DFT results

HSE06 run on Si₃N₄ on the polar planes of GaN, N atom (bonded to 2 Si at 1.60 to 1.62 Å with an angle of 144°; 2.8 Å from the defect's centre; 3.5 Å into the amorphous Si3N4 from the interface at the Ga face (0001) of GaN) at an N vacancy (charge -1; 5.1 Å into the amorphous Si3N4 from the interface at the Ga face (0001) of GaN) in a stack (remark: one small model of the interface; includes a wider rearrangement of the stack) finished: intrinsic-atomic-orbital (IAO) charge of N (ground state) = -1.19 e
HSE06 run on SiO2 on the polar faces of GaN, N atom (bonded to 1 H at 1.02 Å and 3 Ga at 1.93 Å; 0.9 Å into the GaN from the interface at the N face (000-1) of GaN) in a stack (remark: one small model of the interface) finished: intrinsic-atomic-orbital (IAO) charge of N (ground state) = -0.83 e
HSE06 run on Al₀.₂₅Ga₀.₇₅N coherently grown on (0001)-oriented GaN, N atom (bonded to 4 Ga at 1.94 to 1.96 Å; 6.2 Å into the GaN from the interface at the N face (000-1) of GaN) in a stack (remark: one small model of the interface; the alloy is an ordered stand-in) finished: intrinsic-atomic-orbital (IAO) charge of N (ground state) = -0.85 e
HSE06 run on SiO2 on Si3N4 (model 2), N atom (bonded to 3 Si at 1.71 to 1.78 Å; 1.8 Å from the defect's centre; 0.6 Å into the amorphous Si3N4 from the interface) at a Si dangling bond (backed by three N) (charge 0; spin moment 1 μB; 2.3 Å into the amorphous Si3N4 from the interface) in a stack (remark: one small model of the interface) finished: intrinsic-atomic-orbital (IAO) charge of N (ground state) = -1.12 e
HSE06 run on Si₃N₄-covered Si(111), N atom (bonded to 1 H at 1.02 Å and 3 Si at 1.82 to 1.88 Å; 5.2 Å into the amorphous Si3N4 from the interface) in a stack (remark: one small model of the interface) finished: intrinsic-atomic-orbital (IAO) charge of N (ground state) = -0.91 e